{"compound": "K2PtC2(11-20) surface", "space_group": "P-3m1", "system": "thickness t = 7.6 Å", "method": "TPSS", "electron affinity [eV]": 2.11}
{"compound": "In2NP(11-20) surface", "space_group": "P3m1", "system": "thickness t = 5.8 Å", "method": "GGA-PBE", "average nearest-neighbor distance [Å]": 2.232, "film thickness t from the outermost nuclear positions [Å]": 4.713, "minimum atomic pair distance r_min [Å]": 2.085}